Crystal, Space group, Case, Method, Result
Li2SrO2, P-3m1, -, PBEsol+D3, elastic tensor component C33 200.2 GPa; elastic tensor component C44 73.24 GPa; ν_H 0.221; longitudinal sound velocity v_l (polycrystalline) 6.726 km/s; aggregate shear-wave velocity V_S 4.025 km/s; Debye temperature Θ_D from the average sound velocity 584.5 K
Sr2Ca4TeSe4S, C2, -, PET-MAD-S 1.6 (machine-learned potential), "G_VRH 31.60 GPa; aggregate Young's modulus Y (VRH) 77.66 GPa; highest Gamma-point phonon wavenumber of the calculated cell 230.6 cm⁻¹; energy of mixing ΔE_mix (reference states: Sr2Ca4TeSe5 and Sr2Ca4TeS5, both in space group C2) 2.008 meV atom⁻¹; ν_H 0.229; longitudinal sound velocity v_l (polycrystalline) 4.750 km/s"
KZnP, P-6m2, -, r2SCAN meta-GGA, cell length a 4.051 Å; cell parameter along the c axis 5.119 Å; density ρ 3.092 g/cm3; average nearest-neighbor distance 2.715 Å
LuScTi2O7, C2, -, r2SCAN meta-GGA, ΔE_f -3.59 eV/atom
silver dicyanamide, Pnma, -1% (001) biaxial strain, vdW-DF2, calculated band-gap energy 3.63 eV
Ga2AlAs3, Cmc21, -, r2SCAN meta-GGA, "orientationally averaged electronic relative permittivity ε_r,∞ 9.996; orientationally averaged refractive index in the long-wavelength limit 3.162"
YCu2Ga3, P6/mmm, -, DFT (PBEsol), bulk modulus B_0 105 GPa
Ca3Pd6Sn2Pb, C2/m, -, r2SCAN meta-GGA, "DOS near E_F (about ±0.4 eV) 0.460 states/eV per atom; G_VRH 28.27 GPa; aggregate Young's modulus Y (VRH) 71.20 GPa; highest Gamma-point phonon wavenumber of the calculated cell 221.2 cm⁻¹; energy of mixing ΔE_mix (reference states: CaPd2Sn and CaPd2Pb, both in space group R-3m) 5.086 meV atom⁻¹; ν_H 0.259"
ordered Mg0.25Cd0.25Hg0.5Te, P-42m, -, HISS, calculated minimum direct band gap 1.371 eV
CdRuNiPb, F-43m, -, r2SCAN meta-GGA, DOS near E_F (about ±0.2 eV) 0.634 states/eV per atom; average v_F 4.062 10⁵ m/s
La2TeSeS, P2/m, -, HSE06+D3(BJ), calculated band-gap energy 1.66 eV
PtRh2, Cmcm, -, r2SCAN meta-GGA, electron-phonon mass enhancement parameter λ 0.745; electron mean free path at 300 K 2.896 nm